{"formula": "GaAl2PAs2(100) surface", "sg": "Immm", "case": "7.2 Å slab", "xc": "DFT (r2SCAN)", "computed energy gap [eV]": 0.00}
{"formula": "Cs2SrCdAs2", "sg": "P-4m2", "xc": "DFT (r2SCAN)", "bulk elastic modulus [GPa]": 22}